DFT results

We ran r²SCAN on Ti3Fe2Be (P4/mmm) and found that its real dielectric function ε1(633 nm) is 12 and its imaginary part of the relative permittivity at 633 nm is 36.
We ran r²SCAN on Tm(SO4)(OH) (P21/c, No. 14) (remark: 4f levels left out) and found that its computed band gap is 6.5 eV.
We ran r²SCAN on Y6Ir5Ag (Immm, No. 71) (remark: metallic, and in good metals electrons carry most of the heat) and found that its B/G ratio is 2.88, its longitudinal acoustic velocity is 4.13 km/s, its sound velocity vT (shear mode) is 2.01 km/s, its average sound velocity is 2.26 km/s, its Debye temperature is 246 K and its κ_min is 0.61 W/(m K).
We ran r²SCAN+SOC on Ta2Ir2InSb (I-42d) and found that its bandgap (r2SCAN, SOC included) is 0.96 eV.